Calculated properties

diamond cubic Si [Fd$\bar{3}$m], $\mathrm{As_{Si}}$-$\mathrm{N_{i}}$ pair, charge +1, spin 1/2, about C1 symmetry, nucleus: Si with 4 Si at 2.37 to 2.46 Å, 3.3 Å from the atom with the most spin by r²SCAN on HSE06 geometries (remark: this charge is never the stable one; the isotropic part lacks core polarization) -> Si-29 contact hyperfine constant -103 MHz, b(²⁹Si) (A∥ = a + 2b) -4.43 MHz
beta-Si$_3$N$_4$, $\mathrm{B_{Si}}$-$\mathrm{H_{i}}$ pair, charge -1, spin 1/2, about C1 symmetry, nucleus: Si with 4 N at 1.73 to 1.76 Å, 2.57 Å from the atom with the most spin by PBEsol on HSE06 geometries (remark: this charge is never the stable one; the isotropic part lacks core polarization) -> Si-29 contact hyperfine constant -3.37 MHz, b(²⁹Si) (A∥ = a + 2b) -0.48 MHz
3C-SiC [F$\bar{4}$3m], $\mathrm{O_{C}}$-$\mathrm{v_{C}}$ pair, 3C polytype, charge +1, spin 1/2, about Cs symmetry, nucleus: Si with 2 C at 2.02 Å and 3 Si at 2.35 to 2.63 Å, 2.63 Å from the atom with the most spin by HSE (remark: the isotropic part lacks core polarization) -> Si-29 contact hyperfine constant 96.1 MHz, b(²⁹Si) (A∥ = a + 2b) -8.59 MHz
α-quartz SiO$_2$, $\mathrm{Mg_{Si}}$-$\mathrm{P_{Si}}$ pair, charge 0, spin 1/2, about C1 symmetry, nucleus: Si with 4 O at 1.58 to 1.64 Å, 4.02 Å from the atom with the most spin by HSE (remark: HSE06, which gave the structure, may spread the hole too far; the isotropic part lacks core polarization) -> Si-29 contact hyperfine constant 6.91 MHz, b(²⁹Si) (A∥ = a + 2b) -0.75 MHz
sinoite (Si$_2$N$_2$O), $\mathrm{Cu_{Si}}$ defect, charge -1, spin 1, about C1 symmetry, nucleus: Si with 1 O at 1.64 Å and 3 N at 1.69 to 1.74 Å, 3.08 Å from the atom with the most spin by DD-PBE0 on HSE06 geometries (remark: the isotropic part lacks core polarization) -> Si-29 contact hyperfine constant -2.63 MHz, b(²⁹Si) (A∥ = a + 2b) -0.94 MHz
zinc-blende SiGe [F-43m], vacancy of Ge next to a vacancy of Si, an ordered alloy, charge -2, spin 1, about Cs symmetry, nucleus: Si with 4 Ge at 2.40 to 2.44 Å, 4.33 Å from the atom with the most spin, mean of 4 alike by DD-PBE0 on HSE06 geometries (remark: the isotropic part lacks core polarization) -> Si-29 contact hyperfine constant -14.1 MHz, b(²⁹Si) (A∥ = a + 2b) -2.95 MHz